Task: estimate the PBEsol result for the open [11-2] step on the (111) surface of Co (space group Fm-3m) (no reconstruction, monolayer-high, from the (132) vicinal surface with 4.9 Å wide terraces).
Answer: drop in ledge energy per repeat length on geometry optimization 70 meV, additional missing neighbours per period along the step compared with the terraces (within 2.94 Å) 4, repeat distance along the step 4.24 Å and ledge height 2.00 Å